First-principles data

| Compound | System | Functional | Remark | out-of-plane polar cation–anion displacement δz in cation plane 2 [Å] | out-of-plane polar cation–anion displacement δz in cation plane 3 [Å] | out-of-plane polar cation–anion displacement δz in cation plane 4 [Å] | out-of-plane polar cation–anion displacement δz in cation plane 5 [Å] | out-of-plane polar cation–anion displacement δz in cation plane 6 [Å] | out-of-plane polar cation–anion displacement δz in cation plane 7 [Å] |
|---|---|---|---|---|---|---|---|---|---|
| shorted FeCAP made of (001)-oriented Pca21 ZrO2 and (111)-oriented, titanium-terminated TiN electrodes | 8 cation planes thick, rock-salt TiN strained to fit the film, abrupt single-domain model, polarization counted from cubic fluorite, polarized from bottom to top, with one O moved from the film's outermost layer into the electrode at the bottom interface, one per 80 Å², neutral cell, planes counted from the interface that the polarization points away from | r²SCAN+rVV10 | not checked against measurements; an electrode reconstructed; the defect may be spread over several sites | 0.24 | 0.25 | 0.25 | 0.25 | 0.24 | 0.23 |
| short-circuited CoSi2/o-Hf0.5Zr0.5O2/CoSi2 heterostructure (polar Pca2_1 phase, Si-terminated electrodes, all layers (001)-oriented) | 8 cation planes thick, ordered alloy, fluorite-type CoSi2 strained to fit the film, abrupt single-domain model, polarization counted from cubic fluorite, with 1/2 N added for each outermost cation at its top interface, polarized toward the top interface, planes counted from the interface that the polarization points away from | r²SCAN+rVV10 | not checked against measurements; the electrode is strained by up to 5.1% | 0.27 | 0.27 | 0.27 | 0.27 | 0.27 | 0.26 |
| short-circuited W(110)/Pca2_1-Hf0.5Zr0.5O2(001)/W(110) heterostructure | 8 cation planes thick, ordered alloy, bcc W strained to fit the film, single domain, polarization counted from cubic fluorite, with Ge in place of all the outermost cations at its top interface, polarized away from the top interface, planes counted from the interface that the polarization points away from | r²SCAN+rVV10 | not checked against measurements; an interface reacted | 0.20 | 0.24 | 0.26 | 0.26 | 0.27 | 0.27 |